{"formula": "SiClI2 adsorbed on Co/Si-terminated CoSi(100)", "xc": "optB88-vdW//rev-vdW-DF2", "remark": "the same calculation in rev-vdW-DF2 missed its lab check", "formation energy (against HCl(g), SiH4(g), HI(g) and H2(g)) [eV]": -4.68}
{"formula": "bilayer of WSSe (Se-W-S from the bottom) on WSe2 with its upper layer shifted 1/6 of the cell's long diagonal from AbA AcA stacking", "case": "sites lettered from the bottom, anions in capitals, strained to a common lattice, AbA BaB is at 1/3", "xc": "r2SCAN+rVV10", "remark": "not checked against measurements", "energy relative to AbA BaB stacking [meV per unit cell]": 45.02, "interlayer spacing between the facing atomic planes [Å]": 3.620, "electrostatic potential step (vacuum above minus below) [mV]": -700.7}
{"formula": "a-Si3N4 with an areal density of 4.3 per nm² for NH2 and 4.3 per nm² for NH", "case": "reaction RuCpEt(CO)2 → Ru(C5H5)Et(CO)* + CO (RuCpEt(CO)2 = dicarbonyl(cyclopentadienyl)(ethyl)ruthenium) at a full inhibitor layer of acetylacetone (enol) (bound by Hacac + NH2* → C5H7O2* + NH3; 3.4 per nm²), 1.16 nm² periodic slab model", "xc": "r2SCAN+rVV10", "remark": "not checked against measurements; a structure isn't fully relaxed; from a constrained structure, not a true saddle; its edge-sharing tetrahedra may be unusually reactive; one patch of a glass that a learned potential made; the slab has a lower form", "transition-state energy (relative to the separated reactants) [eV]": 6.90, "activation barrier (from the adsorbed state) [eV]": 7.57, "shift of the transition-state energy by the inhibitor (inhibited less uninhibited surface, each at its best site) [eV]": 5.50}
{"formula": "O segregant at the Ta-terminated Cu(111)/WC-type TaN(0001) coincidence interface", "case": "solute coverage 1 atom per 0.66 nm², 4:3 coincidence cell, 30° rotation, TaN strained -0.6% and -0.6%", "xc": "DFT (r2SCAN)", "remark": "this method missed its lab check; an idealized interface, with no sites tried inside the TaN; the host has moments that may be an artifact; the conductor would break within itself first", "Rice-Wang change in the work of separation per solute atom (negative if embrittling) (solute on the Cu fracture surface) [eV]": 0.92, "change in the work of separation per area (solute on the Cu fracture surface) [J/m²]": 0.22}
{"formula": "m-zirconium dioxide", "case": "vacancy–carbon defect pair (Vac_{O}–C_{O}), defect charge +1, S = 1/2, O positions (4 × Zr, d_avg = 2.21 Å) and (3 × Zr, d_avg = 2.09 Å), ~C1 point symmetry", "xc": "DD-PBE0 on HSE06 geometries", "remark": "this charge is never the stable one", "net spin on all the C atoms [electrons]": 0.68, "net spin on all the O atoms [electrons]": 0.20, "net spin on all the Zr atoms [electrons]": 0.12}
{"formula": "(3-aminopropyl)triethoxysilane adsorbed on hydroxylated α-Al2O3(0001), with 15.3 bridging OH per nm²", "case": "coverage 0.73 × 10¹⁴ cm⁻², molecular state", "xc": "ωB97M-V//r2SCAN+rVV10", "remark": "not checked against measurements", "adsorption energy (negative if bound) [eV]": -1.48}
{"formula": "Σ55 (756)[11-2] symmetric tilt grain boundary in fcc Cu", "xc": "PBEsol + Landauer transport", "remark": "the same calculation in r2SCAN missed its lab check", "specific resistance [fΩ m²]": 0.172, "mean electron reflection probability [%]": 16.1, "Landauer conductance per area [×10¹⁵ S/m²]": 0.9358}
{"formula": "W at the Σ7 (0001) twist grain boundary in hcp Ru", "case": "one solute atom per 1.33 nm²", "xc": "RPBE", "remark": "only its sign in r2SCAN was checked against measurements", "Rice-Wang change in the work of separation per solute atom (negative if embrittling) (solute left where the cleavage finds it) [eV]": 0.25}
{"formula": "a Si vacancy near the interface of pseudomorphic Si0.75Ge0.25 on Si(001)", "case": "0.7 Å into the Si from interface 1, at a site bonded to 4 Si", "xc": "hybrid DFT (HSE06)", "remark": "one site in one model; one charge is only metastable; a nearby site is lower; a lower state of another sort isn't counted; this method missed its lab check", "transition level above valence band of Si (+1/0) [eV]": 0.18, "transition level below conduction band of Si (+1/0) [eV]": 0.95}
{"formula": "hydroxylated MgO(111), with 13.1 bridging OH per nm²", "case": "band of the bend of OH bonded to Hf and three Mg (the lower in wavenumber of 2 such; one mode per cell) at the reacting site after the step O-H* + HfCl4 → O-HfCl3* + HCl, slab model with a cell area of 0.9 nm²", "xc": "rev-vdW-DF2", "remark": "not checked against measurements; the product may have lower forms", "infrared intensity (per cell, field normal to the surface) [km/mol]": 0.1}
{"formula": "missing O atom near the interface of amorphous HfO2 with amorphous Al2O3", "case": "a-Al2O3 side, 1.0 Å from interface 2, local coordination 2 Al + 1 Hf", "xc": "hybrid DFT (HSE06)", "remark": "one site in one model; not converged with the cell's size; a lower structure may be missing; this method missed its lab check; includes rebonding", "mass-weighted displacement ΔQ between the charge states (+2/0) [amu^½ Å]": 17.8}
{"formula": "InGaZnO4 quenched into the amorphous state at 3 K ps⁻¹", "case": "Zn atom (neighbours O at 1.94, 1.98 and 2.02 Å; nearest metal Ga at 2.84 Å; 2.06 Å from the defect) at an O vacancy holding one H (charge 0; as H on metal; the missing O was bonded to 1 In, 1 Ga and 2 Zn; nearest metals Ga at 1.8 Å, Zn at 2.1 Å, In at 2.4 Å, Zn at 2.5 Å and Ga at 3.5 Å)", "xc": "DFT (r2SCAN)", "remark": "not checked against measurements; a learned potential made the glass; it may ionize in a larger cell; the isotropic part lacks core polarization; this form is never the stable one in HSE06", "isotropic ⁶⁷Zn hyperfine coupling [MHz]": 213, "principal ⁶⁷Zn hyperfine value (smallest in size) [MHz]": 203, "principal ⁶⁷Zn hyperfine value (middle in size) [MHz]": 205, "principal ⁶⁷Zn hyperfine value (largest in size) [MHz]": 232}
{"formula": "amorphous indium-zinc oxide (1:3 In:Zn)", "case": "O atom (bonded to 1 In and 3 Zn; 3.63 Å from the defect) at interstitial H (charge -1; as H on metal; nearest metals Zn at 1.6 Å, Zn at 1.9 Å, In at 2.7 Å, Zn at 2.9 Å and Zn at 2.9 Å)", "xc": "DFT (r2SCAN)", "remark": "such values missed their lab check; a learned potential made the glass; usually not the lowest form at this charge; includes a lasting rearrangement of the glass", "quadrupole coupling C_Q of ¹⁷O [MHz]": 3.48, "field-gradient asymmetry η": 0.33}
{"formula": "ordered Ge0.25Si0.75", "sg": "P-4m2", "case": "cobalt at the germanium position, chemically ordered alloy", "xc": "hybrid DFT (HSE06)", "remark": "this method missed its lab check on levels", "emission width at 300 K (hole capture at charge -1) [eV]": 0.19}
{"formula": "amorphous In-Ga-Zn oxide (In:Ga:Zn = 3:1:1)", "case": "O atom (bonded to 2 In, 1 Ga and 1 Zn; 3.44 Å from the defect) at an O vacancy (charge +2; the missing O was bonded to 1 In and 3 Zn; nearest metals Zn at 2.2 Å, Zn at 2.6 Å, In at 2.7 Å, Zn at 2.7 Å and Zn at 3.3 Å)", "xc": "HSE06 on r2SCAN geometries", "remark": "such values missed their lab check; a learned potential made the glass", "quadrupole coupling C_Q of ¹⁷O [MHz]": 2.83}
{"formula": "SiMe4 adsorbed on Si(100)-(2×1), with one F on each dimer atom", "case": "coverage 0.85 × 10¹⁴ cm⁻², molecular state", "xc": "ωB97M-V//r2SCAN+rVV10", "remark": "not checked against measurements", "adsorption energy (negative if bound) [eV]": -0.32}
{"formula": "BuNH2 adsorbed on amorphous SiO2 with 4.1 F per nm²", "case": "coverage 0.69 × 10¹⁴ cm⁻², molecular state", "xc": "rev-vdW-DF2//r2SCAN+rVV10", "remark": "not checked against measurements; distant slab atoms move, so it may depend on the cell's size; one small patch, and a learned potential made the glass; the surface is metastable, as it has a lower form", "adsorption energy (negative if bound) [eV]": -0.83}
{"formula": "Ge wet-etch step modeled by Ge-Ge cleavage of the GeH2(OH)-GeH3 cluster with F⁻(aq)", "case": "1 M etchant, 3 more waters treated explicitly, associative channel", "xc": "LC-ωPBE-D3(BJ)/SMD//B3LYP-D4", "remark": "this method missed its lab check; no saddle was found, so a constrained structure stands in for it; in ωB97M-V/SMD it lies below a neighboring minimum, so is no barrier from that side", "Gibbs energy of the third transition state relative to the separated reactants (Ge-O forms, 25 °C) [kJ/mol]": 131.6}
{"formula": "gaseous NbF4Cl", "xc": "PBE0-D3(BJ)", "shortest Nb-F distance (centre to ligand) [Å]": 1.832, "longest Nb-F distance (centre to ligand) [Å]": 1.861, "Nb-Cl distance (centre to ligand) [Å]": 2.256, "intrinsic atomic orbital charge on the central Nb [e]": 2.02, "Bader charge on the central Nb [e]": 2.98}
{"formula": "an isolated pair of neutral Ga and I atoms", "case": "lowest electronic state found", "xc": "scalar-relativistic r2SCAN", "energy of the next electron configuration found above the lowest (0.45 Å apart) [eV]": 0.13, "energy of the next electron configuration found above the lowest (0.5 Å apart) [eV]": 0.74, "energy of the next electron configuration found above the lowest (0.6 Å apart) [eV]": 0.05, "energy of the next electron configuration found above the lowest (0.7 Å apart) [eV]": 0.02, "energy of the next electron configuration found above the lowest (0.8 Å apart) [eV]": 0.43, "energy of the next electron configuration found above the lowest (0.9 Å apart) [eV]": 0.80}
{"formula": "4H-SiC(000-1) with bilayer-height steps and H termination away from the reaction site", "case": "reaction Si2H6(g) → SiH3* + SiH3* (dissociative adsorption; SiH3 goes to the C atom and SiH3 to the Si atom) at an atom of a step's edge and a top atom bonded to it (bare Si and bare C), 2.62 nm² simulation cell", "xc": "rev-vdW-DF2//r2SCAN+rVV10", "remark": "not checked against measurements; other bonds change too; the product isn't quite the equation's", "reaction energy (from the separated reactants to the product) [eV]": -1.47}
{"formula": "aqueous cleavage of the Si-H bond of Si(SiH3)(PH2)(OH)-H (a cluster model of silicon with phosphorus) by HF", "case": "3 additional explicit H₂O, etchant at 1 mol L⁻¹, alternative pathway (associative) rather than the lowest found", "xc": "ωB97M-V/SMD//B3LYP-D4", "remark": "this method missed its lab check; a structure keeps a stray imaginary mode", "Gibbs energy barrier at 25 °C (largest rise from the reactants or any minimum reached first) [kJ/mol]": 71.6}
{"formula": "Ti5Si3", "sg": "P63/mcm", "case": "Mo migration by the interstitial mechanism", "xc": "DFT (r2SCAN)", "remark": "not checked against measurements; a lower, disordered structure isn't counted; a lower path may be missing", "migration barrier (along [001]) [eV]": 0.51, "solution energy at the highest saddle (against bulk Mo) [eV]": 3.32, "migration barrier as a true interstitial, never resting on a host atom's site [eV]": 0.39}
{"formula": "amorphous MgSiO3", "case": "reaction Si-O + NH3 → Si-NH2 + H-O of one molecule with one Si-O bond, at one 1.63 Å bond picked as typical, with the attacked Si bonded to 4 O, and the leaving O to 2 Si at an angle of 125° to the bond", "xc": "PBE0-D3(BJ) on r2SCAN+rVV10 geometries", "remark": "barely checked against measurements; a learned potential made the glass; other bonds change too; probably about 0.2 eV too low, to judge by coupled cluster on molecules; the search is unsure in glasses with a metal; includes the molecule's move from another atom, where it may react more easily", "activation barrier (from the molecule's lowest state beside the bond) [eV]": 3.77}
{"formula": "Σ21 (541)[-111] symmetric tilt grain boundary in rock-salt TiN", "xc": "DFT (r2SCAN)", "shortest N-N distance [Å]": 2.57, "shortest N-Ti distance [Å]": 1.92, "shortest Ti-Ti distance [Å]": 2.61}
{"formula": "Lu3Ir", "sg": "Pnma", "case": "after r2SCAN structural relaxation, unit cell with c < a < b", "xc": "r2SCAN + spin-orbit coupling", "mean Fermi velocity [×10⁵ m/s]": 2.29}
{"formula": "fluorinated (-111) facet of m-HfO2 carrying 18.3 F per nm²", "case": "one impact of a neutral 25 eV F atom, projectile launched perpendicular to the surface, aimed to miss fluorine at height 1.0 Å by 1.14 Å and hafnium at depth 0.5 Å by 1.30 Å, 0 K substrate, negative depths lie above the highest host atom", "xc": "r2SCAN molecular dynamics", "remark": "one trajectory, not a mean", "distance from the projectile to its nearest atom (at 26.7 fs) [Å]": 1.61, "distance from the projectile to its nearest atom (at 32.2 fs) [Å]": 1.75, "distance from the projectile to its nearest atom (at 39.6 fs) [Å]": 1.35, "distance from the projectile to its nearest atom (at 93.7 fs) [Å]": 2.05, "distance from the projectile to its nearest atom (at 177.8 fs) [Å]": 1.97, "distance from the projectile to its nearest atom (at 239.6 fs) [Å]": 2.08}
{"formula": "polar orthorhombic (Pca21) HfO2 with Ti on 6.25% of the cation sites", "case": "(111) film at -2% biaxial strain, one quasi-random Hf30Ti2O64 cell, single domain, axis 1 the long one and 3 along the polarization as counted from fluorite", "xc": "DFT (LDA)", "remark": "not checked against measurements", "elastic constant C11 [GPa]": 472, "elastic constant C22 [GPa]": 430, "elastic constant C33 [GPa]": 398, "elastic constant C23 [GPa]": 148, "elastic constant C13 [GPa]": 154, "elastic constant C12 [GPa]": 201}
{"formula": "non-crystalline La2O3 layer over a non-crystalline HfO2 underlayer", "case": "O atom (bonded to 4 La at 2.33 to 2.57 Å; 5.7 Å into the amorphous La2O3 from the interface) in a stack", "xc": "PBEsol ΔSCF on HSE06 geometries", "remark": "atoms' shifts narrowly missed their lab check; one small model of the interface", "core-level O 1s binding-energy shift (relative to the mean line inside the amorphous La2O3) [eV]": -0.06, "initial-state part of the O 1s shift (relative to the mean line inside the amorphous La2O3) [eV]": -0.08, "final-state (screening) part of the O 1s shift (relative to the mean line inside the amorphous La2O3) [eV]": 0.02}
{"formula": "MoSi2", "sg": "I4/mmm", "case": "Pt migration by the vacancy mechanism, on Mo's site, paired with a vacancy of Mo", "xc": "DFT (r2SCAN)", "remark": "not checked against measurements; may not be converged with the cell's size", "solute-vacancy binding energy (positive if they attract) [eV]": 0.29}
{"formula": "amorphous In-Ga-Zn oxide (In:Ga:Zn = 1:1:2)", "case": "In atom (neighbours O at 2.04, 2.10, 2.11 and 2.19 Å; H at 1.85 Å; nearest metal Zn at 2.91 Å; 1.85 Å from the defect) at interstitial H (charge 0; as H on metal; nearest metals Zn at 1.7 Å, In at 1.8 Å, Zn at 2.7 Å, Ga at 3.3 Å and In at 3.4 Å)", "xc": "HSE06 on r2SCAN geometries", "remark": "a learned potential made the glass; the structure isn't a minimum in HSE06; this method's Ga and In couplings were 30 to 70% too small in two measured radicals; the isotropic part lacks core polarization; this form is never the stable one in HSE06", "isotropic ¹¹⁵In hyperfine coupling [MHz]": -246, "principal ¹¹⁵In hyperfine value (smallest in size) [MHz]": -204, "principal ¹¹⁵In hyperfine value (middle in size) [MHz]": -263, "principal ¹¹⁵In hyperfine value (largest in size) [MHz]": -271}
{"formula": "one titanium atom on an unsupported 1H-phase NbS2 monolayer with one sulfur vacancy on the upper side", "xc": "r2SCAN+rVV10 on rev-vdW-DF2 geometries", "remark": "not checked against measurements; noisy, as this method makes the sheet falsely magnetic", "barrier to pass through the sheet from where it lands (from above) [eV]": 1.50, "barrier to pass through the sheet from where it lands (from below) [eV]": 2.12}